Calculated properties

When the (100) surface of PdAs2 [Pa-3] (sites: 1) is calculated with RPA, on RPBE's structures, the adsorption energy of O in the RPA is 1.28 eV.

When the (010) surface of TaPd5 [Cmmm] (sites: 1) is calculated with RPA, on RPBE's structures, the adsorption energy of O in the RPA is 1.22 eV, the adsorption energy of CO in the RPA is -0.71 eV and the adsorption energy of O less that of CO in the RPA is 1.93 eV.

When the (110) surface of chalcopyrite zinc silicon arsenide (sites: 1) is calculated with the study of adsorption in the RPA (on RPBE's orbitals and r2SCAN+rVV10's structures), the adsorption energy of O in the RPA is 0.08 eV, the adsorption energy of S in the RPA is -0.30 eV and the adsorption energy of O less that of S in the RPA is 0.38 eV.

When the (100) surface of spinel LiTi2O4 (sites: 1) is calculated with RPA, on RPBE's structures, the adsorption energy of O in the RPA is -1.28 eV.

When the (010) surface of Mg2Rh3Al [#65] (sites: 1) is calculated with RPA, on RPBE's structures, the adsorption energy of O in the RPA is -0.23 eV, the adsorption energy of CO in the RPA is -1.65 eV and the adsorption energy of O less that of CO in the RPA is 1.43 eV.

We ran RPA, on RPBE's structures on the (0001) surface of Zr2RuGa3 [P63/mmc] (sites: 1) and found that its adsorption energy of O in the RPA is -2.59 eV.

We ran RPA, on RPBE's structures on the (101) surface of L10 CoPt (sites: 1) and found that its adsorption energy of O in the RPA is 0.56 eV.

We ran RPA, on RPBE's structures on the (10-11) surface of Mo3Se4 [R-3] (sites: 1) (remark: relaxed again to a volume 10% larger than its try's) and found that its adsorption energy of O in the RPA is 0.57 eV, its adsorption energy of OH in the RPA is 0.15 eV and its adsorption energy of O less that of OH in the RPA is 0.42 eV.

We ran RPA, on RPBE's structures on the (0001) surface of D019 Fe3Sn (sites: 1) and found that its adsorption energy of O in the RPA is -0.21 eV.

When the (100) surface of ullmannite-type PdSbS [P213] (sites: 1) is calculated with RPA, on RPBE's structures, the adsorption energy of O in the RPA is 1.63 eV, the adsorption energy of CO in the RPA is -0.13 eV and the adsorption energy of O less that of CO in the RPA is 1.76 eV.

When the (001) surface of SmPd5As [#123] (sites: 1) is calculated with RPA, on RPBE's structures, the adsorption energy of O in the RPA is 1.49 eV, the adsorption energy of CO in the RPA is -0.82 eV and the adsorption energy of O less that of CO in the RPA is 2.31 eV.

We ran RPA, on RPBE's structures on the (01-12) surface of L11 PtCu [#166] (sites: 1) and found that its adsorption energy of O in the RPA is 0.80 eV.